Computed values

holmium orthoferrite (HoFeO3) in Pnma, No. 62 (T = 600 K) was studied in r2SCAN+U, where its lattice thermal conductivity equals 2.8 W/(m K), its isotopically pure lattice thermal conductivity equals 2.8 W/(m K), its lattice thermal conductivity in 100 nm grains equals 2.3 W/(m K), its lattice thermal diffusivity equals 0.80 mm²/s, its isochoric heat capacity equals 3.49 MJ/(m³ K) and its heat capacity weighted anharmonic linewidth percent of frequency equals 5.5. Within r²SCAN, LaGe5 in Immm is found to have a highest phonon energy of 28 meV. Within r2SCAN+U, MnTaMoO6 in P4_2nm, No. 102 (T = 600 K) is found to have a lattice thermal conductivity within one 100 nm grain (a) of 2.5 W/(m K), a lattice thermal conductivity within one 100 nm grain (b) of 2.5 W/(m K) and a lattice thermal conductivity within one 100 nm grain (c) of 1.9 W/(m K). Within r²SCAN, Ca4HoO(BO3)3 in Cm, No. 8 is found to have an electronic permittivity of 3.03, an ionic permittivity of 7.14, a refractive index of 1.74, a birefringence of 0.038, a reflectance below the gap of 0.073 and an electronic polarisability of 21.3 Å³ per formula unit. Within r2SCAN+rVV10, BaCa2SbP in P4mm, No. 99 is found to have a rms displacement along one axis at 0 K (Ba) of 0.048 Å, a rms displacement along one axis at 0 K (Ca) of 0.056 Å, a rms displacement along one axis at 0 K (Sb) of 0.045 Å and a rms displacement along one axis at 0 K (P) of 0.054 Å. SrCaZnSbP in Cmc2_1, No. 36 was studied in HSE06 + spin-orbit coupling, where its undoped Seebeck coefficient (300 K) equals 454 μV/K, its undoped Seebeck coefficient (600 K) equals 237 μV/K and its undoped Seebeck coefficient (900 K) equals 162 μV/K. Within r²SCAN, RbTmO2 in R-3m, No. 166 is found to have a highest mode slope of 5.1 cm-1/GPa, a highest mode Gruneisen parameter of 0.97, a least Gruneisen parameter of modes from 50 cm-1 of 0.94 and a bulk modulus of 94 GPa. Within r²SCAN, the As 3d core level of InGa3As4 in P-43m (reference: arsenic, in space group 166) is found to have a binding energy from the valence band top of 40.39 eV, a binding energy shift of -1.31 eV, an initial state part of the shift of -1.55 eV and a screening part of the shift of 0.24 eV. Within r2SCAN + spin-orbit coupling, holes in holmium arsenate (HoAsO4) in I4_1/amd, No. 141 is found to have a Seebeck coefficient at 300 K (doping 1e+18 per cm³) of 740 μV/K, a Seebeck coefficient at 300 K (doping 1e+19 per cm³) of 542 μV/K, a Seebeck coefficient at 300 K (doping 1e+20 per cm³) of 348 μV/K and a Seebeck coefficient at 300 K (doping 1e+21 per cm³) of 175 μV/K. CB electrons in KC3O4N3 in C2/m, No. 12 was studied in r2SCAN + spin-orbit coupling (remark: The undoped crystal's own electrons and holes change the coefficient by 10 μV/K or more up to 10¹⁸ per cm³ at 900 K, and the second set's often at heavier doping and lower temperature too. Those values hang on the gap, and on giving electrons and holes the same relaxation time. r2SCAN usually makes a gap too narrow. HSE06 gives these bands a gap of 1.61 eV), where its Seebeck coefficient at 900 K (doping 1e+18 per cm³) equals -565 μV/K, its Seebeck coefficient at 900 K (doping 1e+19 per cm³) equals -518 μV/K, its Seebeck coefficient at 900 K (doping 1e+20 per cm³) equals -322 μV/K and its Seebeck coefficient at 900 K (doping 1e+21 per cm³) equals -127 μV/K. Within PBEsol on HSE06 bands, holes in magnesium tetraboride (MgB4) in Pnma, No. 62 (remark: Along at least one direction, the mobility isn't converged) is found to have an effective density of states at 300 K of 0.56 ×10¹⁹ per cm³, a modelled Seebeck coefficient at 1e18 per cm3 at 300 K of 330 μV/K, a modelled highest power factor at 300 K of 9.2 μW/(cm K²), an electronic permittivity of 10.8, a static permittivity of 22.0 and a highest phonon energy of 141 meV. Within r2SCAN+rVV10 and HSE06, Ca3Cu2O4Br2 in I4/mmm, No. 139 is found to have a strongest infrared line of 617 cm-1, a strongest infrared line's intensity of 2195 km/mol, a total infrared intensity of 5380 km/mol and a highest polar longitudinal frequency of 685 cm-1. BaPb2IF5 in P4/nmm, No. 129 was studied in r²SCAN, where its calculated band gap equals 3.42 eV. Cd3O2S in Cc, No. 9 was studied in r²SCAN, where its elastic constant (C44) equals 15.2 GPa, its elastic constant (C55) equals 12.8 GPa, its elastic constant (C66) equals 21.4 GPa, its elastic constant (C15) equals 10.8 GPa, its elastic constant (C25) equals -7.9 GPa and its elastic constant (C35) equals -1.2 GPa. Within r2SCAN+U, AgCrF4 in P2_1/c, No. 14 is found to have an isochoric specific heat at 298 K of 0.533 J/(g K). beta-strontium imide was studied in r²SCAN, where its energy above hull equals 0.0 meV/atom, its cohesive energy equals 3.79 eV/atom and its density equals 4.10 g/cm³.